Calculated properties

Formula	Symmetry	System	Functional	Remark	Result
non-crystalline InGaZnO₄ formed by cooling at 3 kelvin per picosecond	-	O atom (bonded to 1 In, 1 Ga and 1 Zn; 3.66 Å from the defect) at interstitial H (charge -1; as H on metal; nearest metals In at 1.8 Å, Ga at 2.7 Å, Zn at 2.9 Å, Ga at 2.9 Å and In at 2.9 Å)	HSE06 on r²SCAN geometries	such values missed their lab check; a learned potential made the glass; usually not the lowest form at this charge; includes a lasting rearrangement of the glass	¹⁷O C_Q 5.88 MHz
dissociative electron ionisation of isolated RuCl₂(CO)₄ (products: RuCl₂(CO)₃, CO⁺, 2 e⁻)	-	-	B2GP-PLYP-D3(BJ)//ωB97X-D3(BJ)	not checked against measurements	Eth (thermochemical, 0 K) 15.24 eV
cesium–platinum neutral-atom pair in isolation	-	lowest electronic state found, spin-unrestricted	scalar-relativistic r²SCAN	spin-contaminated, so the true ground state's may differ	N↑ − N↓ at 0.9 Å separation 1
entrance-channel complex of the gas-phase AlCl₃ + N₂H₄ → Al(NH₂NH)Cl₂ + HCl protolysis	-	singlet	PBE0-D3(BJ)//ωB97X-D3(BJ)	not checked against measurements	enthalpy relative to the separated reactants at 298 K -166.0 kJ/mol
Ir(111) with a quarter monolayer of O adsorbed at fcc hollows in a (2×2) pattern	-	intact adsorbed AlCl3, coverage 0.98 per nm²	r²SCAN on r²SCAN+rVV10 geometries	-	Φ_(surface+adsorbate) 6.35 eV
bulk MgCl₂ crystal	R-3m	etch reaction MgCl2(s) + H(Me2amd)(g) → MgCl(Me2amd)(g) + HCl(g) (Me2amd = N,N'-dimethylacetamidinate)	r²SCAN+rVV10	-	energy change of the overall reaction per etched atom 2.80 eV
decomposition of surface-bound CH₃CH₂C(O)CHCHC to surface-bound CH₃CHC(O)CHCHC and hydrogen adatom on Rh(211)	-	-	harmonic transition-state theory on r²SCAN+rVV10//rev-vdW-DF2	the same calculation in rev-vdW-DF2 missed its lab check on barriers; the slab's lower magnetic state isn't used	log10 of the forward rate constant in s⁻¹ at 200 °C 10.4; log10 of the forward rate constant in s⁻¹ at 300 °C 10.9; log10 of the forward rate constant in s⁻¹ at 400 °C 11.3; log10 kb (s⁻¹ per site, unit coverages) at 300 °C 6.5
alpha-Al₂O₃	R3̄c, #167	hafnium–hydrogen complex (Hf_Al–Hᵢ), charge -2, C1 symmetry, local vibrational mode: the highest of 3, an asymmetric Al-H-Hf stretch	HSE06 at r²SCAN's lattice	-	harmonic vibrational wavenumber 1843 1/cm
ordered Hf₀.₅Zr₀.₅O₂	Pc, #7	manganese substituting for hafnium (Mn_Hf), net spin 3 μB at charge 0 and 4 μB at charge -1	HISS	such values missed their lab check	vertical PL energy, conduction band electron captured by the defect at q = 0 2.79 eV; optical ionization energy (vertical) for electron detrapping from charge -1 5.89 eV
calcium- and titanium-codoped wurtzite AlN, with 8.33% and 8.33% of cation sites occupied, respectively	-	stress-free, one quasi-random Al40Ca4Ti4N48 cell, single domain	hybrid DFT (HSE06)	not checked against measurements	elastic stiffness constant C11 339 GPa; elastic stiffness constant C12 140 GPa; elastic stiffness constant C13 118 GPa; elastic stiffness constant C33 296 GPa; elastic stiffness constant C44 104 GPa
AlH₃Cl* + RuCl₃* → RuHCl₃* + AlH₂Cl* on RuAl(100) (Al termination)	-	-	RPBE//rev-vdW-DF2	a bond is so stretched that an adsorbate may be little more than its pieces; the barrier may be far too high, as the path may not begin at the reactant's lowest pose; no saddle was found on the path	forward barrier on the proposed reaction coordinate, measured from the reactants adsorbed apart from each other 0.94 eV
calcium- and titanium-codoped wurtzite AlN, with 16.7% and 16.7% of cation sites occupied, respectively	-	(0001) film at -3% biaxial strain, one quasi-random Al32Ca8Ti8N48 cell	DFT-PBEsol	not checked against measurements	static dielectric constant perpendicular to c at fixed strain 10.58; static dielectric constant along c at fixed strain 12.73
boron–cesium neutral-atom pair in isolation	-	lowest electronic state found, head-on collision, by centre-of-mass energy	scalar-relativistic ωB97M-V	not checked against measurements	apsis of the collision at 3000 eV 0.260 angstrom
Te on Mo's site in free-standing monolayer 2H-MoTe2	-	-	hybrid DFT (HSE06)	such values missed their lab check	(+2/+1) CTL above the VBM -0.38 eV; (+2/+1) CTL below the CBM 1.95 eV; vacuum-aligned ε(+2/+1) -5.60 eV; (+1/0) CTL above the VBM 0.24 eV; (+1/0) CTL below the CBM 1.33 eV; vacuum-aligned ε(+1/0) -4.98 eV
cubic Sc2O3	Ia-3	C on Sc's site, on the 24d site with 6 O neighbours at a mean 2.12 Å, in the growth that favours it most, with chemical potentials relative to the elements of 0 eV for C and -6.58 eV for Sc	r²SCAN with HSE06 band edges	not checked against measurements	defect formation energy at the valence band maximum (q = +1) -0.38 eV; defect formation energy at the valence band maximum (q = 0) 4.16 eV; defect formation energy at the valence band maximum (q = -1) 7.74 eV; formation energy for EF in the middle of the band gap 2.47 eV
Cl substituting for Si at the Σ9 (221)[1-10] symmetric tilt grain boundary in fluorite CoSi2	-	one solute atom per 1.27 nm²	RPBE	not checked against measurements	Rice-Wang change in work of separation per solute atom, solute at its most stable site on either fracture surface (negative if embrittling) -2.62 eV
wurtzite AlN with compensating vacancies on 2.08% of the cation sites and compensating vacancies on 2.08% of the N sites	-	stress-free, Al47N47 cell	HSE06 on r²SCAN+rVV10 geometries	this method missed its lab check	calculated E_gap (counting any defect levels) 2.27 eV
short-circuited W(110)/wurtzite Al₀.₆₇Sc₀.₃₃N(0001)/W(110) capacitor	-	6 cation planes thick, ordered alloy with zigzag chains of the rarer cation, bcc W strained to fit the film, abrupt single-domain model	LDA on r²SCAN+rVV10 geometries	the same calculation in HSE06 missed its lab check; the film is so thin that its interfaces distort its middle	conduction-band offset from the electrode Fermi level (P away from the interface) 0.63 eV; electron barrier height for polarization directed toward the interface 1.18 eV; EF − EV at the interface that the polarisation points away from 2.14 eV; depth of the valence-band maximum below the electrode Fermi level (P toward the interface) 1.59 eV
pair of bare Ru(0001) and, as its reference, amorphous HfO₂ with 6.7 OH/nm²	-	initial uptake of tetrakis(dimethylamido)hafnium after the inhibitor N,N-dimethylaniline (100 Pa; a layer with a one-molecule gap in each cell wherever it stays), precursor at 10 Pa	transition-state theory on optB88-vdW//r²SCAN+rVV10 (no better than guessing on published processes)	r2SCAN+rVV10 missed its lab check on sticking probabilities; first steps on ideal surfaces, not a film's selectivity; one patch of a glass that a learned potential made; this approach missed its lab check on selectivity; uptake on Ru(0001) may be too high	decadic logarithm of the uptake rate ratio r(Ru(0001))/r(HfO₂) at 150 °C 0.0; decadic logarithm of the uptake rate ratio r(Ru(0001))/r(HfO₂) at 250 °C 0.0; decadic logarithm of the uptake rate ratio r(Ru(0001))/r(HfO₂) at 350 °C 0.0
tungsten carbide (WC)	P6̄m2, #187	freestanding NW (wire axis ∥ [101̄0], D = 0.83 nm), 26 atoms per repeat, as W13C13, 300 K, current along the wire	DFT (r2SCAN)	not checked against measurements; magnetic here, unlike the bulk, perhaps spuriously; another spin state competes; the k-mesh may miscount a channel	ballistic Landauer conductance at μ − EF = -0.2 eV 2.26 G₀; ballistic Landauer conductance at μ − EF = -0.1 eV 2.30 G₀; ballistic Landauer conductance at μ − EF = +0.1 eV 2.65 G₀; ballistic Landauer conductance at μ − EF = +0.2 eV 1.99 G₀
otherwise uncovered silicon (001) surface with 2×1 periodicity	-	reaction SiH2Cl* → SiH2* + Cl* (decomposition of an adsorbed fragment; the group's Cl moves to a surface Si atom that is three or more bonds from its site, and its Si atom bonds to a surface Si atom that is two bonds from its site) at the two atoms of one dimer (Si-SiH2Cl and Si-Cl), 2.36 nm² cell	transition-state theory on HSE06-D3(BJ)//r²SCAN+rVV10	r2SCAN+rVV10 missed its lab check on barriers; a state with two lone dangling bonds may have a lower, spin-polarized form	log10(k/s⁻¹) at 400 °C 7.1; log10(k/s⁻¹) at 600 °C 8.2; log10(k/s⁻¹) at 800 °C 8.8; log10(k/s⁻¹) at 1000 °C 9.3
the reaction WCl5* + Zn* → WCl4* + ZnCl* on W(110)	-	-	RPBE//rev-vdW-DF2	this method puts whole depositions too far uphill	ΔEr (each adsorbed species calculated separately) -0.31 eV
methylated amorphous SiO₂ with 2.8 Si-CH₃/nm² and 1.4 OH/nm² (model of SiOCH)	-	reaction RuCpEt(CO)2 → Ru(C5H5)Et(CO)* + CO (RuCpEt(CO)2 = dicarbonyl(cyclopentadienyl)(ethyl)ruthenium) at a full inhibitor layer of bis(dimethylamino)dimethylsilane (bound by SiMe2(NMe2)2 + H* → SiC4H12N* + C2H7N; 0.7 per nm²), 1.45 nm² cell, gas at 10 Pa	transition-state theory on optB88-vdW//r²SCAN+rVV10	not checked against measurements; from a constrained structure, not a true saddle; one patch of a glass that a learned potential made; the slab may have a lower form; with estimated vibrations	log10 of the forward rate constant from the adsorbed state (s⁻¹) at 250 °C -14.3
an adatom of S on free-standing monolayer WS2 (2H) under 2% biaxial compression	-	-	r²SCAN+rVV10	not checked against measurements	binding energy of the free neutral atom to the sheet (positive if bound) 1.85 eV